Simulation summary

## gaseous Te(SiMe3)Cl, name: chloro(trimethylsilyl)tellurium
binary-encounter-Bethe (BEB) theory on G0W0 levels//ωB97X-D3(BJ) results
remark: not checked against measurements
total electron-impact ionization cross section at 70 eV: 22.3 Å²
total electron-impact ionization cross section at 100 eV: 20.9 Å²
total electron-impact ionization cross section at 200 eV: 15.7 Å²
total electron-impact ionization cross section at 500 eV: 8.83 Å²
total electron-impact ionization cross section at 1000 eV: 5.26 Å²

## V_O near an interface of HfO2/SiO2/Si(001), 2.8 Å into the amorphous HfO2 from interface 3, the second interface of SiO2 with HfO2, at a site bonded to 4 Hf
TASK results
remark: one site in one model; a metastable level in HSE06; a nearby site is lower; a lower state of another sort isn't counted; the same calculation in HSE06 missed its lab check
Et − Ev (+1/0), Si: 0.23 eV

## OH-terminated α-cristobalite SiO2(101) with 4.9 single Si-OH groups per nm², band of the O-C stretch of CH3 bonded to O (the lower in wavenumber of 2 such; one mode per cell) at the reacting site after the step Hf-O-H* + Ti(OMe)4 → Hf-O-Ti(OMe)3* + MeOH (earlier: HfCl4 binds at O-H and loses Cl as HCl, then H2O replaces the grafted group's Cl with OH, releasing HCl (three times)), 1.6 nm² cell
r2SCAN+rVV10 results
remark: the product may have lower forms
mean bond distance of the stretching bonds: 1.421 Å
Cartesian harmonic force constant k coupling the two atoms along their bond: 20.2 eV/Å²

## fourth transition state in the aqueous cleavage of the Si-O bond of Si(OH)F2-OSiH3 (a cluster model of SiO2) by acid hydrolysis with H3O⁺, 2 further explicit waters, etchant at 1 mol/L, associative path; at this point: Si-O breaks
B3LYP-D4/C-PCM results
r(Si–O_leaving): 2.277 Å
imaginary-mode frequency νi (magnitude): 110 cm-1

## SiO2 on pseudomorphic Si0.75Ge0.25(110) with the in-plane lattice constant of Si, Si dangling bond (backed by three Si, a centre of the Pb family) with added OH near the interface, 1.0 Å into the Si0.75Ge0.25 from interface 1
DFT (r2SCAN) results
remark: one site in one model; shallow levels aren't counted; a lower structure may be missing; its depth differs with its charge
defect charge q stable over the whole Si0.75Ge0.25 bandgap: 0.00 e

## O vacancy near the interface of SiO2 on the polar faces of GaN, 2.5 Å into the amorphous SiO2 from interface 1, the Ga face, (0001), of GaN against SiO2
hybrid DFT (HSE06) results
remark: one site in one model; shallow levels aren't counted; the defect moves or rebonds away from this site
stable charge state q at EF = EV (GaN): 2 e
stable charge state for the Fermi level at the GaN conduction band minimum: 0.00 e

## rutile GeO2 (P4_2/mnm, tetragonal), W on the Ge site (WGe), net spin 1 μB at charge +1 and 2 μB at charge 0
DD-r2SCAN + one-dimensional multiphonon theory with HSE06 coupling results
remark: other routes probably dominate; depends on where the coupling is taken; such values missed their lab check badly, and real capture can be far faster
direct NMP electron capture cross section, 300 K, charge state +1: 1.6e-18 cm²

## monoclinic ZrO2, Ti–F complex (Ti_Zr–F_i), charge -2, spin 1/2, about C1 symmetry, nucleus: Zr with 7 O at 2.03 to 2.33 Å, 3.74 Å from the atom with the most spin
r2SCAN on HSE06 geometries results
remark: hardly checked against measurements for such a metal; the isotropic part lacks core polarization; in a test radical the isotropic part was over 25% off the all-electron value
axial hyperfine parameter b of ⁹¹Zr (defined by A∥ = a + 2b): -0.70 MHz

## a-InGaZnO (In:Ga:Zn = 2:1:3), O atom (bonded to 4 Zn; 3.29 Å from the defect) at an O vacancy (charge +2; the missing O was bonded to 2 In and 2 Zn; nearest metals Zn at 1.8 Å, In at 2.6 Å, Zn at 2.6 Å, In at 2.7 Å and In at 3.4 Å)
HSE06 on r2SCAN geometries results
remark: such values missed their lab check; a learned potential made the glass; includes a lasting rearrangement of the glass
¹⁷O quadrupole coupling constant (C_Q): 2.96 MHz

## amorphous Si3N4 with 4.3 F and 4.3 NH per nm², etch step (*N)2SiF2 + Cl(g) → (*N)SiClF2 + *N• (Cl• breaking the Si-N back bond, from the Si side; once the site has reacted with 1 HF), at a site where one Si atom starts bonded to F at 1.58, F at 1.58, N at 1.73, N at 1.74 Å, 1.16 nm² cell
HSE06-D3(BJ)//r2SCAN+rVV10 results
remark: this method missed its lab check on barriers; a barrierless path may exist; a higher saddle may lie on the way; a lower path may exist; any barrier to the etchant's arrival is left out; its edge-sharing tetrahedra may be unusually reactive; one patch of a glass that a learned potential made; one site of one small amorphous model; semilocal DFT tends to lower or remove radicals' barriers; the saddle covers only a later part of the step; the surface is metastable, as it has a lower form
activation energy from the adsorbed state: 0.97 eV

## Cl_i in amorphous Ga2O3, mean over sites
DFT (r2SCAN) results
remark: a learned potential made the glass; not checked against measurements; a lower hop is often missed; one hop doesn't show how mobile it is
lowest single-hop migration barrier of Cl, charge -1: 1.77 eV

## an antiparallel bilayer of CdI2-type ZnCl2 in AbC AcB stacking, sites lettered from the bottom, anions in capitals
optB86b-vdW results
remark: not checked against measurements
interlayer spacing d (between the facing atomic planes): 3.083 Å
potential step ΔV (upper minus lower vacuum): 1.6 mV
rigid-layer shear mode frequency: 17.1 cm-1
out-of-plane rigid-layer mode frequency: 36.7 cm-1
interlayer electrostatic potential difference (top minus bottom, averaged over each layer's atoms): 1.6 mV

## gas-phase dissociative electron attachment e⁻ + In(MeCp)Me → InMe⁻ + MeCp
CCSD(T)//ωB97X-D3(BJ) results
remark: not checked against measurements
0 K thermochemical limit for the reaction: 0.98 eV

## α-Al2O3 (R-3c, rhombohedral), Hf–vacancy complex (HfAl–VAl), charge +1, spin 3/2, about C1 symmetry, nucleus: Hf with 6 O at 1.92 to 2.25 Å, part of the defect, 4.34 Å from the atom with the most spin
hybrid DFT (HSE06) results
remark: the ground state is unsure; the isotropic part lacks core polarization
isotropic hyperfine coupling constant of ¹⁷⁷Hf: -0.47 MHz
dipolar ¹⁷⁷Hf hyperfine coupling constant T (A∥ = a_iso + 2T): 0.06 MHz

## amorphous In-Ga oxide (In:Ga = 1:5), O atom (bonded to 3 Ga; to 4 Ga without the defect; 1.79 Å from the defect) at an O vacancy with one H 2.9 Å away (charge -1; as H on metal; the missing O was bonded to 4 Ga; the metals nearest to the vacant site are Ga at 1.4 Å, Ga at 1.5 Å, Ga at 2.4 Å, Ga at 3.5 Å and Ga at 3.8 Å)
HSE06 on r2SCAN geometries results
remark: such values missed their lab check; a learned potential made the glass; metals trap two of the electrons, and in HSE06 such forms are almost never as stable as charge +1
¹⁷O quadrupole coupling constant (C_Q): 4.79 MHz

## a-InGaZnO (In:Ga:Zn = 1:4:1), O atom (bonded to 1 In and 2 Ga; 2.58 Å from the defect) at interstitial H (charge -1; as a hydroxyl; nearest metals In at 2.4 Å, Ga at 2.5 Å, Ga at 2.7 Å, In at 2.8 Å and In at 2.8 Å)
LAK on r2SCAN geometries results
remark: such values missed their lab check; a learned potential made the glass; metals trap two of the electrons, and in HSE06 such forms are almost never as stable as charge +1; includes a lasting rearrangement of the glass
¹⁷O quadrupole coupling constant (C_Q): 5.31 MHz

## amorphous In2O3, In atom (neighbours O at 2.08, 2.17, 2.17 and 2.34 Å; H at 1.76 Å; nearest metal In at 2.99 Å; 1.76 Å from the defect) at an O vacancy with one H 2.1 Å away (charge -1; as H on metal; the missing O was bonded to 3 In; the metals nearest to the vacant site are In at 1.6 Å, In at 1.8 Å, In at 2.1 Å, In at 3.6 Å and In at 3.8 Å)
r2SCAN ΔSCF results
remark: not checked against measurements; a learned potential made the glass; it may ionize in a larger cell; metals trap two of the electrons, and in HSE06 such forms are almost never as stable as charge +1; without the cell's charged background, about 0.2 eV higher per unit of positive charge
In 3d BE shift vs. mean In BE of the defect-free film: -0.03 eV

## gaseous Se(NCO)2, name: bis(isocyanato)selenium
G0W0@ωB97X-D3(BJ)//ωB97X-D3(BJ) results
binding energy of occupied level 7 counted down from the HOMO, degenerate levels counted once: 16.5 eV
binding energy of occupied level 8 counted down from the HOMO, degenerate levels counted once: 16.8 eV
binding energy of occupied level 9 counted down from the HOMO, degenerate levels counted once: 17.7 eV
binding energy of occupied level 10 counted down from the HOMO, degenerate levels counted once: 18.2 eV
binding energy of occupied level 11 counted down from the HOMO, degenerate levels counted once: 18.9 eV

## atomic N adsorbed on AlN(0001), with three F for every four top Al atoms, coverage 1.00 per nm²
HSE06-D3//r2SCAN+rVV10 results
remark: not checked against measurements; the slab has an unscreened polarization field; a bond of the surface opens
binding energy to the surface (negative if bound): -2.46 eV
Ead referenced to 0.5 N2: 2.44 eV

## gaseous Fe(C6H6NO2)3 (C6H6NO2 has SMILES CC(=O)C(C#N)=C(C)[O-]), from the crystal with space group P21/c, 8 formula units per primitive cell
rev-vdW-DF2 results
net dipole moment: 1.58 D
mean Fe-O bond length: 2.013 Å

## an O vacancy holding one H in amorphous SnO2
HSE06 (relaxed in HSE06) results
remark: a learned potential made the glass; not checked against measurements; leaves out levels buried in the valence band; some of its traps are shallow in r2SCAN, and may ionise in a larger cell
std. dev. over sites of the occupied defect KS level, charge -1: 0.38 eV

## gaseous BClI2, name: chlorodiiodoborane
G0W0@ωB97X-D3(BJ)//ωB97X-D3(BJ) results
binding energy of occupied level 7 counted down from the HOMO, degenerate levels counted once: 13.9 eV
binding energy of occupied level 8 counted down from the HOMO, degenerate levels counted once: 14.0 eV
binding energy of occupied level 9 counted down from the HOMO, degenerate levels counted once: 16.8 eV

## freestanding HfO2 membrane with (011) faces and 8 cation layers, derived from the centrosymmetric Pbcn polymorph, indexed on a 4.9 × 5.7 × 5.2 Å cell, with 2 H2O taken up on each face per 38 Å² cell
LDA on r2SCAN+rVV10 geometries results
remark: not checked against measurements; sensitive to the arrangement of H
size of the vacuum-level shift from one face to the other: 0.04 eV

## hexafluoroacetylacetone (enol) adsorbed on a free monolayer of WSe2, coverage 0.66 per nm², intact
r2SCAN+rVV10 results
remark: not checked against measurements
binding energy to the surface (negative if bound): -0.58 eV